Computed values

[r²SCAN+rVV10] amorphous Al2O3 surface bearing 7.2 OH groups per nm², reaction OH* + pyrrole → NC4H4* + H2O, 1.11 nm² cell (remark: not checked against measurements; one patch of a glass that a learned potential made; other bonds change too; the slab has a lower form): final-state energy with products adsorbed, relative to reactants at infinite separation = -0.09 eV, net reaction energy with reactants and products at infinite separation = 1.02 eV, gaseous product desorption energy = 1.11 eV
[PBEsol] adsorbed Co monomer on S-modified Ru(0001) (¼ ML S) (remark: the same calculation in r2SCAN+rVV10 missed its lab check on metal adatoms; the added element's arrangement is assumed): adatom adsorption energy E_ads (gas-phase atom as zero, negative if bound) = -4.616 eV